## Ba2Sr2Zn in I4/mmm, No. 139, under uniaxial strain of +2.25% in the [100] direction
GGA-PBEsol results
cell volume per atom: 45.3 Å3/atom